Calculated properties

We ran HSE06 on interstitial Ta in GaAlSb2 (P-4m2) (an ordered alloy, with the pure elements as reservoirs) (remark: a lower state may be missing; a hybrid suits this metal reservoir poorly; not checked against measurements) and found that its ΔHf (EF = E_VBM + Eg/2) is 3.25 eV, its most stable charge state with the Fermi level at midgap is 1 e, its energy of formation for net charge +2 with the electron chemical potential at the VBM is 2.21 eV, its energy of formation for net charge +1 with the electron chemical potential at the VBM is 2.71 eV and its energy of formation for net charge 0 with the electron chemical potential at the VBM is 3.53 eV.
When interstitial Mg in zinc-blende ZnS (F-43m) (with the pure elements as reservoirs) is calculated with rev-vdW-DF2 with HSE06 band edges (remark: a lower state may be missing; not checked against measurements), the ΔHf (EF = E_VBM + Eg/2) is 0.89 eV and the most stable charge state with the Fermi level at midgap is 2 e.
We ran rev-vdW-DF2 with HSE06 band edges on a Liᵢ center in cristobalite-like germanium diselenide (I4̄2d, no. 122) (with the pure elements as reservoirs) (remark: a lower state may be missing; not checked against measurements) and found that its ΔHf (EF = E_VBM + Eg/2) is -1.73 eV and its most stable charge state with the Fermi level at midgap is 1 e.
When a Bᵢ center in MgSe₂Zn (P4̄m2, no. 115) (an ordered alloy, with the pure elements as reservoirs) is calculated with rev-vdW-DF2 with HSE06 band edges (remark: a lower state may be missing; not checked against measurements), the ΔHf (EF = E_VBM + Eg/2) is 3.37 eV and the most stable charge state with the Fermi level at midgap is 1 e.
We ran rev-vdW-DF2 with HSE06 band edges on a Cuᵢ center in AlGa₃P₄ (P4̄3m, no. 215) (an ordered alloy, with the pure elements as reservoirs) (remark: a lower state may be missing; not checked against measurements) and found that its ΔHf (EF = E_VBM + Eg/2) is 1.58 eV and its most stable charge state with the Fermi level at midgap is 1 e.
When a Znᵢ center in AlAs₈Ga₇ (F4̄3m, no. 216) (an ordered alloy, with the pure elements as reservoirs) is calculated with rev-vdW-DF2 with HSE06 band edges (remark: a lower state may be missing; not checked against measurements), the ΔHf (EF = E_VBM + Eg/2) is 2.32 eV and the most stable charge state with the Fermi level at midgap is 2 e.
When Rh on Ti's site in cubic SrTiO3 (Pm-3m) (with the pure elements as reservoirs) is calculated with r2SCAN with HSE06 band edges (remark: not checked against measurements), the ΔHf (EF = E_VBM + Eg/2) is 7.71 eV and the most stable charge state with the Fermi level at midgap is -1 e.
We ran r2SCAN with HSE06 band edges on a Niᵢ center in WO₃ (tungsten trioxide) (P2₁/c, no. 14) (with the pure elements as reservoirs) (remark: a lower state may be missing; not checked against measurements) and found that its ΔHf (EF = E_VBM + Eg/2) is -1.88 eV and its most stable charge state with the Fermi level at midgap is 2 e.
When Ta on C's site in Si2CN4 (Aea2) (with the pure elements as reservoirs) is calculated with rev-vdW-DF2 with HSE06 band edges (remark: not converged with the cell's size; not checked against measurements), the ΔHf (EF = E_VBM + Eg/2) is 1.26 eV and the most stable charge state with the Fermi level at midgap is 1 e.
When interstitial Pd in wurtzite CdSe (P63mc) (with the pure elements as reservoirs) is calculated with r2SCAN+rVV10 with HSE06 band edges (remark: a lower state may be missing; not checked against measurements), the ΔHf (EF = E_VBM + Eg/2) is 1.12 eV and the most stable charge state with the Fermi level at midgap is 0.00 e.
We ran r2SCAN+rVV10 with HSE06 band edges on a Clᵢ center in orthorhombic antimony selenide (with the pure elements as reservoirs) (remark: a lower state may be missing; not converged with the cell's size; not checked against measurements) and found that its ΔHf (EF = E_VBM + Eg/2) is -0.12 eV and its most stable charge state with the Fermi level at midgap is -1 e.
We ran r2SCAN with HSE06 band edges on a Clᵢ center in Al₈As₇Sb (F4̄3m, no. 216) (an ordered alloy, with the pure elements as reservoirs) (remark: a lower state may be missing; not checked against measurements) and found that its ΔHf (EF = E_VBM + Eg/2) is 1.01 eV and its most stable charge state with the Fermi level at midgap is -1 e.
When an Ag_Y center in Al₃N₄Y (Cm, no. 8) (an ordered alloy, with the pure elements as reservoirs) is calculated with HSE06 (remark: a hybrid suits this metal reservoir poorly; not checked against measurements), the ΔHf (EF = E_VBM + Eg/2) is 6.14 eV, the most stable charge state with the Fermi level at midgap is -1 e, the energy of formation for net charge +2 with the electron chemical potential at the VBM is 4.54 eV, the energy of formation for net charge 0 with the electron chemical potential at the VBM is 6.59 eV, the energy of formation for net charge -1 with the electron chemical potential at the VBM is 8.01 eV and the energy of formation for net charge -2 with the electron chemical potential at the VBM is 10.12 eV.
When a N_Sb center in Al₄AsSb₃ (P4̄3m, no. 215) (an ordered alloy, with the pure elements as reservoirs) is calculated with HSE06 (remark: not checked against measurements), the ΔHf (EF = E_VBM + Eg/2) is 0.43 eV, the most stable charge state with the Fermi level at midgap is 0.00 e and the energy of formation for net charge 0 with the electron chemical potential at the VBM is 0.43 eV.
When an O_Sb center in Al₂AsSb (P4̄m2, no. 115) (an ordered alloy, with the pure elements as reservoirs) is calculated with HSE06 (remark: not checked against measurements), the ΔHf (EF = E_VBM + Eg/2) is -2.12 eV, the most stable charge state with the Fermi level at midgap is -1 e, the energy of formation for net charge +1 with the electron chemical potential at the VBM is -2.53 eV and the energy of formation for net charge -1 with the electron chemical potential at the VBM is -1.45 eV.
We ran rev-vdW-DF2 with HSE06 band edges on a Kᵢ center in 2H-molybdenum diselenide (P6₃/mmc, no. 194) (with the pure elements as reservoirs) (remark: a lower state may be missing; not converged with the cell's size; not checked against measurements) and found that its ΔHf (EF = E_VBM + Eg/2) is 1.02 eV and its most stable charge state with the Fermi level at midgap is 1 e.
We ran r2SCAN with HSE06 band edges on interstitial Ar in HfZrO4 (P-1) (an ordered alloy, with the pure elements as reservoirs) (remark: a lower state may be missing; not checked against measurements) and found that its ΔHf (EF = E_VBM + Eg/2) is 6.54 eV and its most stable charge state with the Fermi level at midgap is 0.00 e.
When interstitial K in B4C (Cm) (with the pure elements as reservoirs) is calculated with rev-vdW-DF2 with HSE06 band edges (remark: a lower state may be missing; not checked against measurements), the ΔHf (EF = E_VBM + Eg/2) is 9.58 eV and the most stable charge state with the Fermi level at midgap is 1 e.
When a Wᵢ center in galena (lead sulfide) (with the pure elements as reservoirs) is calculated with r2SCAN+rVV10 with HSE06 band edges (remark: a lower state may be missing; not checked against measurements), the ΔHf (EF = E_VBM + Eg/2) is 3.40 eV and the most stable charge state with the Fermi level at midgap is 4 e.
We ran HSE06 on interstitial Au in zinc-blende GaP (F-43m) (with the pure elements as reservoirs) (remark: a lower state may be missing; not checked against measurements) and found that its ΔHf (EF = E_VBM + Eg/2) is 3.19 eV, its most stable charge state with the Fermi level at midgap is 1 e, its energy of formation for net charge +1 with the electron chemical potential at the VBM is 2.06 eV and its energy of formation for net charge -1 with the electron chemical potential at the VBM is 5.15 eV.
We ran r2SCAN+rVV10 with HSE06 band edges on a C_Hf center in 1T-hafnium disulfide (P3̄m1, no. 164) (with the pure elements as reservoirs) (remark: not checked against measurements) and found that its ΔHf (EF = E_VBM + Eg/2) is 8.60 eV and its most stable charge state with the Fermi level at midgap is 0.00 e.
We ran rev-vdW-DF2 with HSE06 band edges on a Pd_Zn center in MgSe₈Zn₇ (F4̄3m, no. 216) (an ordered alloy, on the 4b site with 4 Se neighbours at a mean 2.47 Å, with the pure elements as reservoirs) (remark: not checked against measurements) and found that its ΔHf (EF = E_VBM + Eg/2) is 2.50 eV and its most stable charge state with the Fermi level at midgap is 0.00 e.
When a W_Al center in Al₃InP₄ (P4̄3m, no. 215) (an ordered alloy, in the growth that favours it most, with chemical potentials relative to the elements of -0.43 eV for W and -1.08 eV for Al) is calculated with r2SCAN with HSE06 band edges (remark: not checked against measurements), the ΔHf (EF = E_VBM + Eg/2) is 2.75 eV.
When a Sb_Zn center in MgSe₄Zn₃ (P4̄3m, no. 215) (an ordered alloy, with the pure elements as reservoirs) is calculated with HSE06 (remark: not checked against measurements), the ΔHf (EF = E_VBM + Eg/2) is 2.81 eV, the most stable charge state with the Fermi level at midgap is 1 e, the energy of formation for net charge +3 with the electron chemical potential at the VBM is 1.02 eV, the energy of formation for net charge +2 with the electron chemical potential at the VBM is 1.04 eV, the energy of formation for net charge +1 with the electron chemical potential at the VBM is 1.49 eV and the energy of formation for net charge 0 with the electron chemical potential at the VBM is 3.45 eV.